Simulation summary

Q: What does r2SCAN+rVV10 give for C₁₆H₁₄N₄NiO₆S₄ [P-1]?
A: The mean net atomic charge of Ni from Bader analysis is 0.57 e, the mean net atomic charge of C from Bader analysis is 0.41 e, the mean net atomic charge of O from Bader analysis is -1.05 e, the mean net atomic charge of N from Bader analysis is -0.98 e, the mean net atomic charge of H from Bader analysis is 0.26 e and the mean net atomic charge of S from Bader analysis is -0.14 e.

Q: What does r2SCAN meta-GGA give for ScHfZn6 [Amm2]?
A: The mean net atomic charge of Sc from Bader analysis is 1.48 e, the mean net atomic charge of Hf from Bader analysis is 1.35 e and the mean net atomic charge of Zn from Bader analysis is -0.47 e.

Q: What does r2SCAN meta-GGA give for La₂ScIn [I4/mmm]?
A: The mean net atomic charge of La from Bader analysis is 0.59 e, the mean net atomic charge of Sc from Bader analysis is 0.60 e and the mean net atomic charge of In from Bader analysis is -1.78 e.

Task: estimate the r2SCAN meta-GGA result for Zr₄Ga₃Ge [Pmm2].
Answer: mean net atomic charge of Zr from Bader analysis 1.35 e, mean net atomic charge of Ga from Bader analysis -1.28 e and mean net atomic charge of Ge from Bader analysis -1.55 e

Q: What does r2SCAN meta-GGA give for LaScTeO₆ [P-31c]?
A: The mean net atomic charge of La from Bader analysis is 2.31 e, the mean net atomic charge of Sc from Bader analysis is 2.12 e, the mean net atomic charge of Te from Bader analysis is 3.44 e and the mean net atomic charge of O from Bader analysis is -1.31 e.

Task: estimate the r2SCAN meta-GGA result for MgNi₄As₂ [P4₂/mnm].
Answer: mean net atomic charge of Mg from Bader analysis 1.67 e, mean net atomic charge of Ni from Bader analysis -0.06 e and mean net atomic charge of As from Bader analysis -0.71 e

Task: estimate the r2SCAN meta-GGA result for NiPdPtIn [F-43m].
Answer: mean net atomic charge of Ni from Bader analysis 0.28 e, mean net atomic charge of Pd from Bader analysis -0.34 e, mean net atomic charge of Pt from Bader analysis -0.83 e and mean net atomic charge of In from Bader analysis 0.89 e

Task: estimate the r2SCAN+rVV10 result for LiTl₂CdCl₅ [Cmc2₁].
Answer: mean net atomic charge of Li from Bader analysis 0.90 e, mean net atomic charge of Tl from Bader analysis 0.75 e, mean net atomic charge of Cd from Bader analysis 1.21 e and mean net atomic charge of Cl from Bader analysis -0.72 e

Task: estimate the r2SCAN+rVV10 result for Ra3PoSe2 [P-3m1].
Answer: mean net atomic charge of Ra from Bader analysis 1.45 e, mean net atomic charge of Po from Bader analysis -1.39 e and mean net atomic charge of Se from Bader analysis -1.48 e

Task: estimate the r2SCAN meta-GGA result for Sc2Pt2GaAl3 [Cm].
Answer: mean net atomic charge of Sc from Bader analysis 1.60 e, mean net atomic charge of Pt from Bader analysis -3.45 e, mean net atomic charge of Ga from Bader analysis -0.32 e and mean net atomic charge of Al from Bader analysis 1.34 e

Task: estimate the r2SCAN meta-GGA result for cubic antiperovskite Ca₃GeO.
Answer: mean net atomic charge of Ca from Bader analysis 1.36 e, mean net atomic charge of Ge from Bader analysis -2.54 e and mean net atomic charge of O from Bader analysis -1.55 e

Task: estimate the r2SCAN+rVV10 result for Cs₂KSbBr₆ [P2₁/c].
Answer: mean net atomic charge of Cs from Bader analysis 0.86 e, mean net atomic charge of K from Bader analysis 0.83 e, mean net atomic charge of Sb from Bader analysis 1.46 e and mean net atomic charge of Br from Bader analysis -0.67 e

Task: estimate the r2SCAN meta-GGA result for Ti₂Nb₂Ni₂C [I-4m2].
Answer: mean net atomic charge of Ti from Bader analysis 1.32 e, mean net atomic charge of Nb from Bader analysis 0.95 e, mean net atomic charge of Ni from Bader analysis -1.27 e and mean net atomic charge of C from Bader analysis -2.01 e

Q: What does r2SCAN meta-GGA give for Pd₅Au₂Zn₂ [C2/m]?
A: The mean net atomic charge of Pd from Bader analysis is -0.13 e, the mean net atomic charge of Au from Bader analysis is -0.29 e and the mean net atomic charge of Zn from Bader analysis is 0.61 e.

Q: What does r2SCAN+rVV10 give for C₅H₇N₃O₂S [P2₁/c]?
A: The mean net atomic charge of C from Bader analysis is 0.77 e, the mean net atomic charge of H from Bader analysis is 0.24 e, the mean net atomic charge of O from Bader analysis is -1.25 e, the mean net atomic charge of N from Bader analysis is -1.00 e and the mean net atomic charge of S from Bader analysis is -0.01 e.

Q: What does r2SCAN+U give for PbCo₃(P₂O₇)₂ [P2₁/c]?
A: The mean net atomic charge of Pb from Bader analysis is 1.57 e, the mean net atomic charge of Co from Bader analysis is 1.49 e, the mean net atomic charge of P from Bader analysis is 3.87 e and the mean net atomic charge of O from Bader analysis is -1.54 e.